Relaxed structures from a DFT study of W on Si's site at the Lomer edge dislocation in Si (Fd-3m)

They can include metastable forms and reference structures, such as a clean host or a free molecule. Learned potentials proposed many of the starting structures, and made any amorphous part.

The defect in the dipole's cell (Si559W, charge +2, net moment 2 μB), relaxed in r2SCAN:
560
Lattice="19.118 -19.3038 -1.9265 19.1181 19.3038 1.9234 0 0 15.3992" pbc="T T T"
Si 19.204 -17.25 -0.002
Si 21.217 -15.866 -0.003
Si 17.395 -15.839 0
Si 15.896 -11.683 -0.003
Si 19.63 -11.739 -0.003
Si 23.468 -11.734 -0.002
Si 12.128 -11.559 -0.002
Si 25.447 -10.372 -0.001
Si 10.197 -10.292 -0.001
Si 14.053 -10.294 -0.001
Si 17.784 -10.319 -0.003
Si 21.552 -10.344 -0.003
Si 8.271 -6.471 0
Si 12.111 -6.471 -0.001
Si 15.82 -6.307 -0.002
Si 19.526 -6.192 -0.003
Si 23.393 -6.167 -0.002
Si 27.33 -6.059 0
Si 31.3 -6.061 0.001
Si 10.192 -5.234 0
Si 6.489 -5.019 0.001
Si 13.896 -5.018 -0.001
Si 17.577 -4.81 -0.002
Si 21.393 -4.804 -0.002
Si 25.283 -4.738 -0.004
Si 33.346 -4.74 -0.005
Si 29.315 -4.628 0.002
Si 9 -1.24 -0.001
Si 11.38 -1.241 0
Si 5.414 -0.762 0
Si 14.967 -0.761 -0.001
Si 1.548 -0.708 0
Si 18.839 -0.707 -0.001
Si 22.714 -0.666 -0.001
Si 35.915 -0.666 -0.003
Si 26.63 -0.53 0
Si 32.004 -0.53 -0.002
Si 18.849 -18.594 1.922
Si 17.586 -14.485 1.923
Si 21.397 -14.497 1.922
Si 19.534 -13.106 1.923
Si 23.396 -13.135 1.923
Si 15.827 -12.995 1.922
Si 10.192 -9.013 1.924
Si 14.049 -9.01 1.923
Si 17.782 -8.982 1.922
Si 21.55 -8.954 1.922
Si 25.444 -8.94 1.925
Si 29.314 -8.93 1.922
Si 8.262 -7.745 1.925
Si 12.127 -7.745 1.925
Si 15.895 -7.619 1.923
Si 19.627 -7.559 1.923
Si 23.468 -7.569 1.923
Si 27.369 -7.494 1.93
Si 10.19 -3.99 1.925
Si 6.584 -3.719 1.926
Si 13.796 -3.718 1.923
Si 17.379 -3.454 1.922
Si 21.211 -3.432 1.922
Si 25.163 -3.342 1.922
Si 33.467 -3.344 1.921
Si 29.316 -3.091 1.904
Si 8.504 -2.473 1.925
Si 11.877 -2.473 1.925
Si 4.987 -2.094 1.925
Si 15.396 -2.091 1.924
Si 19.197 -2.048 1.925
Si 23.058 -2.019 1.923
Si 35.571 -2.02 1.92
Si 27.053 -1.887 1.915
Si 31.579 -1.887 1.914
Si 7.939 1.898 1.924
Si 12.444 1.898 1.925
Si 3.942 2.023 1.924
Si 16.444 2.021 1.925
Si 20.305 2.051 1.925
Si 24.099 2.102 1.93
Si 34.533 2.104 1.927
Si 27.631 2.471 1.919
Si 31.004 2.472 1.918
Si 10.191 3.113 1.925
Si 6.044 3.346 1.924
Si 14.341 3.343 1.926
Si 18.292 3.434 1.926
Si 22.12 3.462 1.929
Si 25.711 3.718 1.923
Si 32.925 3.719 1.92
Si 29.318 3.99 1.921
Si 8.257 7.482 1.925
Si 12.132 7.481 1.925
Si 16.039 7.566 1.926
Si 19.878 7.561 1.926
Si 23.612 7.619 1.924
Si 27.38 7.744 1.922
Si 10.195 8.923 1.925
Si 14.06 8.929 1.926
Si 17.956 8.955 1.925
Si 21.725 8.982 1.925
Si 25.458 9.01 1.924
Si 23.682 12.995 1.924
Si 16.117 13.134 1.924
Si 19.98 13.108 1.925
Si 18.116 14.497 1.924
Si 21.929 14.491 1.924
Si 19.202 -17.252 3.847
Si 21.215 -15.867 3.846
Si 17.391 -15.844 3.846
Si 15.896 -11.682 3.847
Si 19.631 -11.739 3.847
Si 23.469 -11.733 3.848
Si 12.127 -11.559 3.848
Si 10.197 -10.292 3.849
Si 14.053 -10.294 3.848
Si 17.784 -10.319 3.847
Si 21.552 -10.344 3.848
Si 8.271 -6.471 3.85
Si 12.111 -6.471 3.849
Si 15.821 -6.307 3.847
Si 19.528 -6.191 3.847
Si 23.397 -6.165 3.847
Si 27.352 -6.033 3.845
Si 31.277 -6.034 3.844
Si 10.192 -5.234 3.85
Si 13.896 -5.018 3.849
Si 17.579 -4.81 3.848
Si 21.396 -4.803 3.847
Si 25.289 -4.738 3.847
Si 33.339 -4.74 3.846
Si 29.315 -4.568 3.839
Si 9 -1.24 3.849
Si 5.412 -0.762 3.85
Si 14.969 -0.761 3.849
Si 1.544 -0.709 3.849
Si 18.842 -0.708 3.849
Si 22.722 -0.668 3.848
Si 35.908 -0.669 3.846
Si 26.665 -0.546 3.846
Si 31.968 -0.546 3.844
Si 7.544 0.549 3.849
Si 12.838 0.549 3.85
Si 3.603 0.67 3.849
Si 20.663 0.709 3.85
Si 24.535 0.765 3.85
Si 34.1 0.766 3.846
Si 28.127 1.242 3.845
Si 30.508 1.241 3.845
Si 10.193 4.573 3.85
Si 6.17 4.742 3.849
Si 25.611 5.018 3.848
Si 33.019 5.019 3.845
Si 29.316 5.234 3.846
Si 8.232 6.036 3.85
Si 23.686 6.307 3.85
Si 27.397 6.471 3.848
Si 31.237 6.471 3.847
Si 17.957 10.346 3.85
Si 25.455 10.293 3.848
Si 16.04 11.732 3.849
Si 19.88 11.741 3.85
Si 23.612 11.683 3.849
Si 22.121 15.846 3.849
Si 18.296 15.868 3.848
Si 20.309 17.254 3.847
Si 25.448 -10.371 3.851
Si 6.489 -5.019 3.85
Si 11.38 -1.241 3.85
Si 16.783 0.669 3.85
Si 14.216 4.74 3.851
Si 18.11 4.804 3.851
Si 21.924 4.815 3.852
Si 12.155 6.035 3.85
Si 16.11 6.165 3.851
Si 19.976 6.194 3.852
Si 21.725 10.319 3.85
Si 14.066 10.361 3.852
Si 12.14 11.807 3.857
Si 18.849 -18.594 5.772
Si 17.585 -14.486 5.769
Si 21.397 -14.497 5.771
Si 19.533 -13.107 5.771
Si 23.395 -13.136 5.771
Si 15.827 -12.996 5.771
Si 10.192 -9.013 5.774
Si 14.049 -9.01 5.773
Si 17.783 -8.982 5.771
Si 21.552 -8.953 5.772
Si 25.451 -8.931 5.772
Si 29.314 -8.925 5.772
Si 8.262 -7.745 5.775
Si 12.127 -7.745 5.774
Si 15.895 -7.619 5.773
Si 19.628 -7.559 5.772
Si 23.47 -7.567 5.772
Si 27.379 -7.479 5.772
Si 10.19 -3.99 5.774
Si 6.583 -3.719 5.775
Si 13.797 -3.718 5.773
Si 17.38 -3.455 5.772
Si 21.213 -3.433 5.772
Si 25.165 -3.342 5.772
Si 33.465 -3.344 5.772
Si 29.317 -3.106 5.772
Si 8.504 -2.473 5.774
Si 11.877 -2.473 5.775
Si 4.986 -2.094 5.774
Si 15.397 -2.092 5.774
Si 19.198 -2.049 5.774
Si 23.06 -2.019 5.773
Si 35.569 -2.021 5.771
Si 27.06 -1.893 5.773
Si 31.572 -1.893 5.771
Si 7.939 1.898 5.774
Si 12.444 1.897 5.774
Si 3.941 2.022 5.774
Si 16.445 2.021 5.775
Si 20.307 2.049 5.774
Si 24.107 2.095 5.774
Si 34.525 2.097 5.77
Si 27.63 2.472 5.772
Si 31.004 2.473 5.771
Si 10.191 3.113 5.774
Si 6.044 3.345 5.773
Si 14.341 3.343 5.775
Si 18.294 3.433 5.776
Si 22.124 3.457 5.776
Si 25.711 3.718 5.774
Si 32.924 3.719 5.77
Si 29.318 3.99 5.772
Si 8.258 7.484 5.774
Si 12.131 7.483 5.775
Si 16.039 7.567 5.776
Si 19.877 7.562 5.775
Si 23.612 7.619 5.774
Si 27.38 7.744 5.772
Si 10.194 8.927 5.775
Si 14.06 8.93 5.778
Si 17.955 8.956 5.775
Si 21.725 8.982 5.775
Si 25.458 9.01 5.773
Si 23.681 12.996 5.774
Si 16.113 13.136 5.773
Si 19.978 13.109 5.774
Si 18.112 14.498 5.773
Si 21.927 14.491 5.773
Si 19.204 -17.251 7.696
Si 21.217 -15.867 7.696
Si 17.395 -15.839 7.694
Si 15.896 -11.683 7.696
Si 19.63 -11.74 7.696
Si 23.468 -11.734 7.695
Si 12.128 -11.56 7.697
Si 25.447 -10.371 7.694
Si 10.197 -10.292 7.699
Si 14.053 -10.294 7.698
Si 17.784 -10.319 7.696
Si 21.551 -10.345 7.696
Si 8.27 -6.471 7.699
Si 12.111 -6.471 7.699
Si 15.821 -6.307 7.697
Si 19.528 -6.191 7.696
Si 23.397 -6.165 7.697
Si 27.352 -6.033 7.7
Si 31.277 -6.034 7.7
Si 10.192 -5.234 7.699
Si 6.489 -5.019 7.7
Si 13.896 -5.018 7.699
Si 17.579 -4.81 7.698
Si 21.396 -4.803 7.697
Si 25.289 -4.738 7.698
Si 33.339 -4.74 7.697
Si 29.315 -4.568 7.705
Si 9 -1.24 7.699
Si 11.38 -1.241 7.7
Si 5.412 -0.762 7.699
Si 14.969 -0.761 7.698
Si 1.544 -0.709 7.698
Si 18.842 -0.708 7.698
Si 22.722 -0.668 7.698
Si 35.907 -0.669 7.695
Si 26.665 -0.546 7.699
Si 31.968 -0.546 7.698
Si 7.544 0.549 7.699
Si 12.838 0.549 7.699
Si 3.603 0.67 7.698
Si 16.783 0.669 7.7
Si 20.663 0.709 7.7
Si 24.535 0.765 7.698
Si 34.1 0.766 7.695
Si 28.127 1.241 7.698
Si 30.508 1.241 7.698
Si 10.193 4.573 7.699
Si 6.17 4.742 7.698
Si 14.216 4.74 7.7
Si 18.11 4.803 7.7
Si 21.924 4.815 7.697
Si 25.611 5.017 7.699
Si 33.019 5.019 7.695
Si 29.315 5.234 7.696
Si 8.232 6.037 7.699
Si 12.155 6.036 7.699
Si 16.111 6.163 7.7
Si 19.976 6.194 7.699
Si 23.686 6.306 7.699
Si 27.397 6.471 7.697
Si 31.237 6.471 7.696
Si 17.956 10.347 7.699
Si 21.724 10.319 7.7
Si 25.454 10.293 7.698
Si 14.058 10.371 7.699
Si 16.038 11.734 7.699
Si 19.879 11.741 7.699
Si 23.612 11.683 7.699
Si 12.13 11.824 7.699
Si 22.121 15.846 7.698
Si 18.294 15.868 7.698
Si 20.308 17.253 7.697
Si 18.853 -18.592 9.621
Si 17.585 -14.486 9.62
Si 21.397 -14.497 9.621
Si 19.534 -13.106 9.621
Si 23.396 -13.135 9.621
Si 15.828 -12.996 9.621
Si 10.192 -9.013 9.623
Si 14.049 -9.01 9.622
Si 17.782 -8.983 9.621
Si 21.55 -8.954 9.621
Si 25.443 -8.941 9.619
Si 29.313 -8.93 9.622
Si 8.262 -7.745 9.624
Si 12.127 -7.745 9.624
Si 15.895 -7.62 9.623
Si 19.627 -7.56 9.621
Si 23.468 -7.569 9.621
Si 27.369 -7.495 9.614
Si 10.19 -3.99 9.624
Si 6.584 -3.719 9.625
Si 13.796 -3.718 9.623
Si 17.379 -3.455 9.621
Si 21.211 -3.433 9.622
Si 25.163 -3.342 9.622
Si 33.467 -3.344 9.622
Si 29.317 -3.091 9.64
Si 8.504 -2.473 9.624
Si 11.877 -2.473 9.625
Si 4.987 -2.094 9.624
Si 15.396 -2.091 9.624
Si 19.197 -2.049 9.624
Si 23.058 -2.019 9.624
Si 35.571 -2.02 9.621
Si 27.053 -1.887 9.63
Si 31.58 -1.887 9.628
Si 7.94 1.898 9.623
Si 12.444 1.897 9.624
Si 3.942 2.022 9.623
Si 16.444 2.021 9.624
Si 20.305 2.05 9.623
Si 24.099 2.102 9.617
Si 34.533 2.104 9.614
Si 27.631 2.471 9.625
Si 31.003 2.472 9.624
Si 10.191 3.113 9.623
Si 6.044 3.345 9.623
Si 14.341 3.343 9.625
Si 18.293 3.433 9.625
Si 22.12 3.462 9.622
Si 25.711 3.718 9.624
Si 32.924 3.719 9.62
Si 29.317 3.99 9.622
Si 8.258 7.484 9.623
Si 12.131 7.483 9.623
Si 16.039 7.567 9.622
Si 19.878 7.561 9.624
Si 23.612 7.619 9.624
Si 27.38 7.744 9.622
Si 10.194 8.927 9.623
Si 14.06 8.931 9.62
Si 17.956 8.955 9.624
Si 21.725 8.982 9.624
Si 25.458 9.01 9.623
Si 23.681 12.996 9.624
Si 16.113 13.136 9.623
Si 19.978 13.109 9.624
Si 18.112 14.498 9.623
Si 21.927 14.491 9.623
Si 19.205 -17.25 11.546
Si 21.217 -15.866 11.546
Si 17.395 -15.84 11.546
Si 15.896 -11.683 11.546
Si 19.63 -11.739 11.546
Si 23.468 -11.734 11.546
Si 12.128 -11.56 11.547
Si 25.447 -10.373 11.545
Si 10.197 -10.292 11.549
Si 14.053 -10.294 11.548
Si 17.784 -10.319 11.546
Si 21.552 -10.345 11.546
Si 8.271 -6.471 11.549
Si 12.111 -6.471 11.548
Si 15.82 -6.307 11.547
Si 19.526 -6.192 11.546
Si 23.393 -6.167 11.546
Si 27.33 -6.059 11.544
Si 31.3 -6.061 11.544
Si 10.192 -5.234 11.549
Si 6.489 -5.019 11.55
Si 13.896 -5.018 11.548
Si 17.577 -4.81 11.547
Si 21.393 -4.804 11.547
Si 25.283 -4.738 11.549
Si 33.346 -4.74 11.548
Si 29.316 -4.628 11.542
Si 9 -1.24 11.549
Si 11.38 -1.241 11.55
Si 5.414 -0.762 11.549
Si 14.967 -0.761 11.548
Si 1.547 -0.708 11.548
Si 18.838 -0.707 11.547
Si 22.714 -0.666 11.547
Si 35.915 -0.666 11.544
Si 26.629 -0.53 11.545
Si 32.003 -0.53 11.543
Si 7.545 0.55 11.548
Si 12.838 0.549 11.549
Si 3.605 0.671 11.548
Si 16.781 0.67 11.55
Si 20.658 0.71 11.549
Si 24.518 0.778 11.541
Si 34.116 0.78 11.538
Si 28.124 1.234 11.548
Si 30.51 1.234 11.548
Si 10.193 4.573 11.548
Si 6.17 4.742 11.547
Si 14.216 4.74 11.549
Si 18.109 4.804 11.549
Si 21.924 4.814 11.548
Si 25.611 5.017 11.548
Si 33.02 5.019 11.545
Si 29.315 5.234 11.546
Si 8.232 6.036 11.548
Si 12.155 6.035 11.548
Si 16.11 6.165 11.548
Si 19.976 6.194 11.549
Si 23.685 6.307 11.549
Si 27.396 6.471 11.547
Si 31.238 6.471 11.546
Si 17.958 10.346 11.548
Si 21.724 10.319 11.549
Si 25.455 10.293 11.548
Si 14.065 10.361 11.545
Si 16.04 11.732 11.548
Si 19.88 11.741 11.548
Si 23.612 11.683 11.548
Si 12.14 11.808 11.541
Si 22.121 15.847 11.548
Si 18.296 15.869 11.548
Si 20.309 17.254 11.547
Si 18.854 -18.592 13.472
Si 17.586 -14.486 13.472
Si 21.398 -14.497 13.471
Si 19.534 -13.106 13.472
Si 23.396 -13.135 13.471
Si 15.828 -12.996 13.471
Si 10.192 -9.013 13.473
Si 14.049 -9.01 13.472
Si 17.783 -8.982 13.471
Si 21.551 -8.954 13.471
Si 25.445 -8.941 13.472
Si 29.314 -8.934 13.472
Si 8.262 -7.745 13.474
Si 12.127 -7.745 13.474
Si 15.895 -7.619 13.473
Si 19.627 -7.559 13.472
Si 23.469 -7.568 13.472
Si 27.372 -7.497 13.472
Si 10.19 -3.991 13.474
Si 6.585 -3.719 13.475
Si 13.795 -3.719 13.473
Si 17.374 -3.456 13.471
Si 21.198 -3.435 13.471
Si 25.131 -3.34 13.472
Si 33.498 -3.341 13.471
W 29.316 -3.072 13.472
Si 8.504 -2.473 13.474
Si 11.877 -2.472 13.475
Si 4.989 -2.093 13.474
Si 15.394 -2.091 13.474
Si 19.19 -2.048 13.474
Si 23.039 -2.019 13.473
Si 35.591 -2.02 13.47
Si 27.011 -1.872 13.473
Si 31.621 -1.872 13.47
Si 7.94 1.898 13.473
Si 12.444 1.898 13.474
Si 3.942 2.023 13.473
Si 16.444 2.021 13.474
Si 20.304 2.051 13.473
Si 24.1 2.1 13.473
Si 34.533 2.103 13.47
Si 27.632 2.471 13.471
Si 31.002 2.472 13.471
Si 10.191 3.114 13.473
Si 6.045 3.346 13.473
Si 14.341 3.343 13.475
Si 18.292 3.435 13.475
Si 22.12 3.461 13.475
Si 25.711 3.717 13.473
Si 32.924 3.718 13.47
Si 29.318 3.991 13.471
Si 8.257 7.482 13.473
Si 12.132 7.481 13.473
Si 16.039 7.566 13.473
Si 19.878 7.561 13.474
Si 23.612 7.619 13.474
Si 27.38 7.744 13.472
Si 10.194 8.923 13.473
Si 14.06 8.929 13.472
Si 17.956 8.955 13.474
Si 21.725 8.982 13.474
Si 25.458 9.01 13.473
Si 23.682 12.995 13.473
Si 16.117 13.134 13.473
Si 19.98 13.108 13.473
Si 18.116 14.497 13.473
Si 21.929 14.491 13.473
Si 7.544 0.55 15.399
Si 12.838 0.549 15.399
Si 3.606 0.671 15.398
Si 16.781 0.67 15.4
Si 20.658 0.711 15.4
Si 24.518 0.778 15.405
Si 34.117 0.779 15.402
Si 28.125 1.234 15.395
Si 30.511 1.234 15.394
Si 10.193 4.573 15.399
Si 6.17 4.742 15.398
Si 14.216 4.74 15.4
Si 18.109 4.804 15.4
Si 21.924 4.814 15.4
Si 25.611 5.017 15.398
Si 33.02 5.019 15.394
Si 29.315 5.234 15.396
Si 8.231 6.036 15.398
Si 12.155 6.035 15.399
Si 16.11 6.165 15.399
Si 19.976 6.194 15.4
Si 23.685 6.307 15.399
Si 27.396 6.471 15.397
Si 31.238 6.471 15.396
Si 17.957 10.346 15.399
Si 21.724 10.319 15.399
Si 25.454 10.293 15.398
Si 14.065 10.36 15.399
Si 16.039 11.733 15.398
Si 19.88 11.741 15.399
Si 23.612 11.683 15.398
Si 12.137 11.805 15.398
Si 22.126 15.845 15.398
Si 18.309 15.865 15.398
Si 20.316 17.254 15.397
